Calculated properties

Task: estimate the one-shot HSE06 on r2SCAN+rVV10 orbitals and geometries result for a freestanding (101)-oriented tetragonal HfO2 (P42/nmc) thin film with a thickness of 3 cation layers (indexing cell: 3.6 × 3.6 × 5.2 Å, surface substitution: O → 2 F, count on each face: 4 per 45 Å² cell) (remark: not checked against measurements; the bare film is only metastable; it may have no barrier to the lower form; only metastable).
Answer: substitution energy per O replaced with 2 F, relative to the clean slab, with HF as reactant and H2O as by-product (negative if exothermic) -1.217 eV and Δ(E_vac − E_VBM) relative to the bare film (bulk VBM, mean of the two faces) 2.86 eV

Q: What does HSE06 on r2SCAN+rVV10 geometries give for a freestanding (001)-oriented Hf0.5Zr0.5O2 thin film 6 cation layers thick, cut from the ferroelectric orthorhombic Pca2_1 phase (polarization along c, alternating Hf and Zr planes, biaxially strained by -3%, passivated with 1 OH⁻ (positive face) and 1 H⁺ (negative face) per 25 Å² cell) (remark: not checked against measurements; rough, as the bare film leaves this phase)?
A: The reaction energy relative to the bare film per pair of charges added to the surfaces, with uptake of H2O (negative if favorable) is 0.207 eV.

Task: estimate the one-shot HSE06 on r2SCAN+rVV10 orbitals and geometries result for a substrate-free ZrO2 film 6 cation layers thick, cut parallel to the (100) plane of the antipolar Pbca crystal (indexing cell 10.1 Å × 5.3 Å × 5.1 Å, HCl uptake of 2 per 27 Å² per side) (remark: not checked against measurements; the bare film is only metastable).
Answer: adsorption energy per HCl relative to the bare film (negative if favorable) -1.609 eV

Q: What does PBEsol on r2SCAN+rVV10 geometries give for an unsupported (110) nanosheet of 10 cation layers taken from cubic rock-salt GaN (Fm-3m) (2×2 surface unit cell, area 50 Å², H2O adsorbed on both sides, 3 on each) (remark: the same calculation in r2SCAN+rVV10 missed its lab check; the film's outer layers changed phase; the bare film is only metastable)?
A: The adsorption energy per H2O relative to the bare film (negative if favorable) is -3.441 eV.

Task: estimate the LDA on r2SCAN+rVV10 geometries result for a substrate-free film of 6 cation layers cut parallel to (0001) from a wurtzite-type AlN crystal (P63mc) (2×2 cell, with 1 × (F⁻ added on the positive face and H⁺ added on the negative face) per 33 Å² cell, faces named by its polarization as cut) (remark: not checked against measurements; the film left that phase as it relaxed, and what it became depends on the search; the bare film is only metastable).
Answer: reaction energy relative to the bare film per pair of charges added to the surfaces, with uptake of HF (negative if favorable) -8.235 eV